Computed values

orthorhombic Li-Ni-Zn compound LiNiZn3 in Cmcm by r2SCAN meta-GGA → second-largest principal plasma energy ħω_p as a fraction of the largest 0.95, total solar absorptance of a smooth, flat surface 28 %, luminous transmittance in daylight (200 nm film) 0.00 %, localized surface plasmon resonance quality factor −ε1/ε2 at 555 nm 0.22, reflectivity R(λ = 555 nm) 52 %, reflectance difference between polarizations at 555 nm 6 points